## orthorhombic In2SiO5 in Pnnm
r²SCAN+SOC results
VB spin splitting: 0.00 meV
linear-in-k valence-band spin-splitting parameter: 0.00 eV Å
conduction band spin-splitting energy: 0.00 meV
linear spin-splitting coefficient of the conduction band: 0.00 eV Å

## trigonal AgTa2S4 in P3m1
r²SCAN+rVV10 results
unscreened Drude plasma energy: 2.53 eV
minimum unscreened ħω_p over polarizations: 0.51 eV
lowest plasmon frequency: 0.91 eV
width of the transparent region above the plasmon frequency: 0.24 eV
solar absorptivity of the opaque material: 68 %
fraction of daylight transmitted by a 10-nm-thick film: 61 %

## orthorhombic C4N4S4Cl2 in Pbca
r²SCAN+rVV10 results
Cl 3p orbital occupancy per atom: 5.0
normalized first moment of the occupied Cl 3p projected density of states about the VBM: -4.39 eV

## monoclinic CsRbFe2Cl8 in C2/m
r²SCAN+U+rVV10 results
convex hull distance ΔE_hull: 33 meV atom⁻¹
ρ: 2.62 g/cm3

## monoclinic FeGa2GeO6 in C2/c
r²SCAN+U results
m_e* at 2° from [10−1]: 0.29 m0
electron effective mass m_e* at 29° from the (001) normal: 0.30 m0
m_e*[010]: 0.31 m0

## hexagonal Cu3Sb in P63/mmc
r²SCAN results
N(E_F) including spin-orbit coupling: 0.24 per eV per atom

## triclinic MgV2(PO4)2(OH)2 in P-1
r²SCAN+U results
V 3d orbital occupancy per atom: 3.1
normalized first moment of the occupied V 3d projected density of states about the VBM: -2.24 eV
H 1s orbital occupancy per atom: 0.3
normalized first moment of the occupied H 1s projected density of states about the VBM: -7.10 eV
P 3p orbital occupancy per atom: 1.0
normalized first moment of the occupied P 3p projected density of states about the VBM: -6.71 eV

## Sr2AgZn in P21/m
r²SCAN results
real part of the dielectric constant at a wavelength of 633 nm: -9.4
Im(ε) at 633 nm: 8.2